First-principles data

non-crystalline Al2O3 carrying 7.2 OH per nm² of surface, surface O atom (bonded to 3 Al; accepting an H bond from O; 2.9 Å below the adsorbate-free surface's top heavy atom) beside intact adsorbed Si2Cl6, coverage 0.90 × 10¹⁴ cm⁻² by r2SCAN+rVV10 (remark: one small patch, and a learned potential made the glass; the surface is metastable, as it has a lower form; a bond of the surface opens) -> smallest bond length d(O–Al) 1.78 Å, largest bond length d(O–Al) 1.90 Å, H···acceptor distance of the hydrogen bond accepted from O 1.63 Å